Calculated properties

compound & space group & case & theory & E$_{vac}$ − E$_{CBM}$ [eV] \\
\hline
triclinic C₁₆H₁₅CdClN₂O₂S & P1̄, #2 & (010) face, top layer H, then H (out of CH), C (out of CH), H, 3 H, H and 3 C, from the bulk band edges & HSE06 & 2.74 \\
NiMnF$_{6}$ & R$\bar{3}$ & (0001) facet, a half layer of Ni termination above 3 F, from the bulk band edges & HSE06 & 7.43 \\
CuZnF$_{4}$ & C2/c & (101) facet, 2 F termination above CuZn, from the bulk band edges & HSE06 & 4.34 \\
AgBiZrS$_{4}$ & Imma & (110) facet, a half layer of Ag termination above S, from the bulk band edges & HSE06 & 4.31 \\